PBEsol (partly with r2SCAN force constants) + T-matrix and Boltzmann transport predicts that beryllium substituting for carbon in 4H-carborundum (P63mc) (4H polytype, quasi-cubic (k) C site, charge +4, Be relaxed off the site, like an interstitial beside a vacancy, no free-carrier scattering, 1e20 defects/cm³, averaged over directions) (remark: the same calculation in r2SCAN missed its lab check on dopants that give free carriers; the defect's scattering is probably a little low; from a small supercell, whose images affect the defect strongly) has a lattice thermal conductivity at 200 K of 310 W/(m K), a lattice thermal conductivity at 400 K of 127 W/(m K) and a lattice thermal conductivity at 600 K of 86.7 W/(m K). HSE06 (partly with r2SCAN force constants) + T-matrix and Boltzmann transport predicts that selenium substituting for arsenic in cubic aluminium arsenide (charge +1, no free-carrier scattering, 1e20 defects/cm³) (remark: the same calculation in r2SCAN missed its lab check on dopants that give free carriers; the defect's scattering is probably a little low; the change in the bonds probably reaches beyond the atoms calculated) has a lattice thermal conductivity at 200 K of 142 W/(m K), a lattice thermal conductivity at 400 K of 62.6 W/(m K) and a lattice thermal conductivity at 600 K of 38.3 W/(m K). HSE06 (partly with r2SCAN force constants) + T-matrix and Boltzmann transport gives a vacancy on O's site in bixbyite diindium trioxide (neutral, 1e20 defects/cm³) (remark: the same calculation in r2SCAN missed its lab check; a lower structure may have been missed; this charge state may not be the stable one) a lattice thermal conductivity at 200 K of 14.4 W/(m K), a lattice thermal conductivity at 400 K of 7.42 W/(m K) and a lattice thermal conductivity at 600 K of 5.32 W/(m K). r2SCAN + T-matrix and Boltzmann transport gives arsenic substituting for phosphorus in zinc-blende boron monophosphide (neutral, 1e20 defects/cm³) (remark: this method missed its lab check) a lattice thermal conductivity at 200 K of 332 W/(m K), a lattice thermal conductivity at 400 K of 152 W/(m K) and a lattice thermal conductivity at 600 K of 106 W/(m K). PBEsol (partly with r2SCAN force constants) + T-matrix and Boltzmann transport predicts that antimony substituting for zinc in rhombohedral ZnInGaO4 (IGZO) (R3m) (ordered model, charge +3, no free-carrier scattering, 1e20 defects/cm³, averaged over directions) (remark: the same calculation in r2SCAN missed its lab check on dopants that give free carriers; the defect's scattering is probably a little low; the real, disordered material conducts heat much less well) has a lattice thermal conductivity at 200 K of 26.9 W/(m K), a lattice thermal conductivity at 400 K of 12.9 W/(m K) and a lattice thermal conductivity at 600 K of 8.59 W/(m K). r2SCAN + T-matrix and Boltzmann transport gives lead substituting for magnesium in rock-salt magnesium monoxide (neutral, 1e20 defects/cm³) (remark: this method missed its lab check) a lattice thermal conductivity at 200 K of 44.8 W/(m K), a lattice thermal conductivity at 400 K of 27.0 W/(m K) and a lattice thermal conductivity at 600 K of 18.6 W/(m K). r2SCAN + T-matrix and Boltzmann transport gives an yttrium substitutional in diamond cubic elemental silicon (charge -1, Y relaxed off the site, no free-carrier scattering, 1e20 defects/cm³) (remark: this method missed its lab check on dopants that give free carriers; rough, as an atom is too loosely held to be harmonic) a lattice thermal conductivity at 200 K of 47.5 W/(m K), a lattice thermal conductivity at 400 K of 33.4 W/(m K) and a lattice thermal conductivity at 600 K of 26.5 W/(m K). HSE06 (partly with r2SCAN force constants) + T-matrix and Boltzmann transport predicts that chlorine substituting for arsenic in zinc-blende indium monoarsenide (charge +2, no free-carrier scattering, 1e20 defects/cm³) (remark: the same calculation in r2SCAN missed its lab check on dopants that give free carriers; the defect's scattering is probably a little low) has a lattice thermal conductivity at 200 K of 14.1 W/(m K), a lattice thermal conductivity at 400 K of 8.44 W/(m K) and a lattice thermal conductivity at 600 K of 6.08 W/(m K). HSE06 (partly with r2SCAN force constants) + T-matrix and Boltzmann transport gives lanthanum substituting for silicon in beta-trisilicon tetranitride (P63/m) (charge -1, La relaxed off the site, like an interstitial beside a vacancy, no free-carrier scattering, 1e20 defects/cm³, averaged over directions) (remark: the same calculation in r2SCAN missed its lab check on dopants that give free carriers; the defect's scattering is probably a little low; this method makes the pure crystal's conductivity far too high) a lattice thermal conductivity at 200 K of 69.4 W/(m K), a lattice thermal conductivity at 400 K of 46.8 W/(m K) and a lattice thermal conductivity at 600 K of 36.8 W/(m K). r2SCAN + T-matrix and Boltzmann transport predicts that W on Ga's site in zinc-blende GaAs (F-43m) (charge +1, 2 unpaired electrons, no free-carrier scattering, 1e20 defects/cm³) (remark: this method missed its lab check on dopants that give free carriers; the defect's scattering is probably a little low; leaves out scattering by the defect's spin or reorientation) has a lattice thermal conductivity at 200 K of 35.9 W/(m K), a lattice thermal conductivity at 400 K of 20.5 W/(m K) and a lattice thermal conductivity at 600 K of 14.3 W/(m K). PBEsol (partly with r2SCAN force constants) + T-matrix and Boltzmann transport gives gallium substituting for silicon in zinc-blende Ge0.5Si0.5 (F-43m) (ordered model, charge -1, no free-carrier scattering, 1e20 defects/cm³) (remark: the same calculation in r2SCAN missed its lab check on dopants that give free carriers; the real, disordered material conducts heat much less well) a lattice thermal conductivity at 200 K of 94.2 W/(m K), a lattice thermal conductivity at 400 K of 49.9 W/(m K) and a lattice thermal conductivity at 600 K of 34.6 W/(m K). HSE06 (partly with r2SCAN force constants) + T-matrix and Boltzmann transport gives B on Al's site in AlSb (F-43m) (neutral, 1e20 defects/cm³) (remark: the same calculation in r2SCAN missed its lab check) a lattice thermal conductivity at 200 K of 52.4 W/(m K), a lattice thermal conductivity at 400 K of 28.6 W/(m K) and a lattice thermal conductivity at 600 K of 19.6 W/(m K). PBEsol (partly with r2SCAN force constants) + T-matrix and Boltzmann transport predicts that arsenic substituting for oxygen in α-aluminum(III) oxide (R-3c) (charge -1, no free-carrier scattering, 1e20 defects/cm³, averaged over directions) (remark: the same calculation in r2SCAN missed its lab check on dopants that give free carriers; the defect's scattering is probably a little low) has a lattice thermal conductivity at 200 K of 36.3 W/(m K), a lattice thermal conductivity at 400 K of 18.3 W/(m K) and a lattice thermal conductivity at 600 K of 12.9 W/(m K). HSE06 (partly with r2SCAN force constants) + T-matrix and Boltzmann transport predicts that silicon in an interstitial position in cubic C (carbon) (Fd-3m) (charge -1, 1 unpaired electron, no free-carrier scattering, 1e20 defects/cm³) (remark: the same calculation in r2SCAN missed its lab check on dopants that give free carriers; leaves out scattering by the defect's spin or reorientation; from a small supercell, whose images affect the defect strongly) has a lattice thermal conductivity at 200 K of 1130 W/(m K), a lattice thermal conductivity at 400 K of 483 W/(m K) and a lattice thermal conductivity at 600 K of 404 W/(m K). HSE06 (partly with r2SCAN force constants) + T-matrix and Boltzmann transport predicts that sodium substituting for gallium in alpha-gallium mononitride (charge -2, no free-carrier scattering, 1e20 defects/cm³, averaged over directions) (remark: the same calculation in r2SCAN missed its lab check on dopants that give free carriers; the defect's scattering is probably a little low) has a lattice thermal conductivity at 200 K of 197 W/(m K), a lattice thermal conductivity at 400 K of 105 W/(m K) and a lattice thermal conductivity at 600 K of 73.6 W/(m K). HSE06 (partly with r2SCAN force constants) + T-matrix and Boltzmann transport predicts that Er on Ga's site in beta-Ga2O3 (C2/m) (octahedral Ga site, neutral, 1e20 defects/cm³, averaged over directions) (remark: the same calculation in r2SCAN missed its lab check) has a lattice thermal conductivity at 200 K of 19.1 W/(m K), a lattice thermal conductivity at 400 K of 9.61 W/(m K) and a lattice thermal conductivity at 600 K of 6.61 W/(m K). PBEsol (partly with r2SCAN force constants) + T-matrix and Boltzmann transport predicts that O on P's site in zinc-blende InP (F-43m) (neutral, 1 unpaired electron, 1e20 defects/cm³) (remark: the same calculation in r2SCAN missed its lab check; leaves out scattering by the defect's spin or reorientation) has a lattice thermal conductivity at 200 K of 53.8 W/(m K), a lattice thermal conductivity at 400 K of 25.7 W/(m K) and a lattice thermal conductivity at 600 K of 15.6 W/(m K). HSE06 (partly with r2SCAN force constants) + T-matrix and Boltzmann transport predicts that lanthanum substituting for boron in c-boron nitride (neutral, 1e20 defects/cm³) (remark: the same calculation in r2SCAN missed its lab check; from a small supercell, whose images affect the defect strongly) has a lattice thermal conductivity at 200 K of 316 W/(m K), a lattice thermal conductivity at 400 K of 253 W/(m K) and a lattice thermal conductivity at 600 K of 229 W/(m K). r2SCAN + T-matrix and Boltzmann transport gives zinc substituting for cadmium in zinc-blende cadmium(II) telluride (F-43m) (neutral, 1e20 defects/cm³) (remark: this method missed its lab check; a lower structure may have been missed; this charge state may not be the stable one) a lattice thermal conductivity at 200 K of 8.82 W/(m K), a lattice thermal conductivity at 400 K of 3.96 W/(m K) and a lattice thermal conductivity at 600 K of 2.36 W/(m K). PBEsol (partly with r2SCAN force constants) + T-matrix and Boltzmann transport gives In on Ge's site in rutile GeO2 (P42/mnm) (charge -1, no free-carrier scattering, 1e20 defects/cm³, averaged over directions) (remark: the same calculation in r2SCAN missed its lab check on dopants that give free carriers; the defect's scattering is probably a little low) a lattice thermal conductivity at 200 K of 55.0 W/(m K), a lattice thermal conductivity at 400 K of 26.2 W/(m K) and a lattice thermal conductivity at 600 K of 17.4 W/(m K). PBEsol (partly with r2SCAN force constants) + T-matrix and Boltzmann transport predicts that boron substituting for gallium in 3C-gallium monophosphide (neutral, 1e20 defects/cm³) (remark: the same calculation in r2SCAN missed its lab check) has a lattice thermal conductivity at 200 K of 77.8 W/(m K), a lattice thermal conductivity at 400 K of 41.6 W/(m K) and a lattice thermal conductivity at 600 K of 28.0 W/(m K). r2SCAN + T-matrix and Boltzmann transport predicts that beryllium substituting for boron in cubic boron monoarsenide (F-43m) (charge -1, no free-carrier scattering, 1e20 defects/cm³) (remark: this method missed its lab check on dopants that give free carriers) has a lattice thermal conductivity at 200 K of 398 W/(m K), a lattice thermal conductivity at 400 K of 256 W/(m K) and a lattice thermal conductivity at 600 K of 192 W/(m K). PBEsol (partly with r2SCAN force constants) + T-matrix and Boltzmann transport predicts that sodium substituting for tin in rutile tin(IV) oxide (charge -3, no free-carrier scattering, 1e20 defects/cm³, averaged over directions) (remark: the same calculation in r2SCAN missed its lab check on dopants that give free carriers; the defect's scattering is probably a little low; the change in the bonds probably reaches beyond the atoms calculated) has a lattice thermal conductivity at 200 K of 38.9 W/(m K), a lattice thermal conductivity at 400 K of 20.6 W/(m K) and a lattice thermal conductivity at 600 K of 14.1 W/(m K). HSE06 (partly with r2SCAN force constants) + T-matrix and Boltzmann transport gives manganese substituting for aluminum in wurtzite aluminium nitride (neutral, 4 unpaired electrons, 1e20 defects/cm³, averaged over directions) (remark: the same calculation in r2SCAN missed its lab check; leaves out scattering by the defect's spin or reorientation) a lattice thermal conductivity at 200 K of 217 W/(m K), a lattice thermal conductivity at 400 K of 116 W/(m K) and a lattice thermal conductivity at 600 K of 81.7 W/(m K).